Calculated properties

A C atom (in C2H2; bonded to H and C, and to Si of the surface) of reacted C2H2 (inserted into a surface Si-O bond) on amorphous SiO2 surface at a coverage of 4.1 OH per nm² (at a coverage of 0.69/nm²) was studied in r2SCAN on r2SCAN+rVV10 geometries (remark: one small patch, and a learned potential made the glass; the surface is metastable, as it has a lower form; other products may be lower), where its Bader charge on C in the ground state equals -0.67 e, its Bader charge of C with the core hole (hole charge included) equals -1.51 e and its extra electrons in the adsorbate's Bader volumes with the core hole relative to the ground state (overestimate of charge transfer) equals 0.35. A C atom (in C2H5; bonded to 3 H and C) of the adsorbed product of the step ZnEt2 → ZnEt* + Et* on clean (0001) surface of ruthenium (at a coverage of 0.99/nm²) was studied in r2SCAN on r2SCAN+rVV10 geometries (remark: the product may have lower forms), where its Bader charge on C in the ground state equals 0.00 e, its Bader charge of C with the core hole (hole charge included) equals -1.08 e and its extra electrons in the adsorbate's Bader volumes with the core hole relative to the ground state (overestimate of charge transfer) equals 0.57. Within r2SCAN on r2SCAN+rVV10 geometries, a C atom (bonded to 3 H and N) of intact adsorbed MeNH2 on bare Si(100) p(2×2) surface with tilted dimers (at a coverage of 0.85/nm²) is found to have a Bader charge on C in the ground state of 0.28 e, a Bader charge of C with the core hole (hole charge included) of -0.80 e and an extra electrons in the adsorbate's Bader volumes with the core hole relative to the ground state (overestimate of charge transfer) of 0.22. Within r2SCAN on r2SCAN+rVV10 geometries, a C atom (bonded to H, N and C) of intact adsorbed pyridine on bare Mo(110) (coverage 0.89 per nm²) is found to have a Bader charge on C in the ground state of 0.26 e, a Bader charge of C with the core hole (hole charge included) of -0.81 e and an extra electrons in the adsorbate's Bader volumes with the core hole relative to the ground state (overestimate of charge transfer) of 0.84. Within r2SCAN on r2SCAN+rVV10 geometries, a C atom (bonded to 3 H and C; one of 4 alike) of intact adsorbed Hf(NEtMe)4 on bare α-Al2O3 (0001) substrate (at a coverage of 0.73/nm²) is found to have a Bader charge on C in the ground state of 0.00 e, a Bader charge of C with the core hole (hole charge included) of -1.11 e, an extra electrons in the adsorbate's Bader volumes with the core hole relative to the ground state (overestimate of charge transfer) of 0.10 and a range of initial-state C 1s core-level shifts among like atoms (max − min) of 0.35 eV. A C atom (bonded to 2 O and C) of intact adsorbed tBuCOOH on amorphous HfO2 surface at a coverage of 6.7 OH per nm² (at a coverage of 0.84/nm²) was studied in r2SCAN on r2SCAN+rVV10 geometries (remark: one small patch, and a learned potential made the glass; at best metastable, as a reacted form is lower; less sure, as electrons probably drifted into a level that the hole pulls down), where its Bader charge of C with the core hole (hole charge included) equals 0.46 e and its extra electrons in the adsorbate's Bader volumes with the core hole relative to the ground state (overestimate of charge transfer) equals 0.30. Within r2SCAN on r2SCAN+rVV10 geometries, a C atom (bonded to F, and to 2 Ru of the surface) of intact adsorbed CF on bare (110) face of RuAl (at a coverage of 1.00/nm²) (remark: at best metastable, as a reacted form is lower) is found to have a Bader charge on C in the ground state of 0.01 e, a Bader charge of C with the core hole (hole charge included) of -0.45 e and an extra electrons in the adsorbate's Bader volumes with the core hole relative to the ground state (overestimate of charge transfer) of 1.17.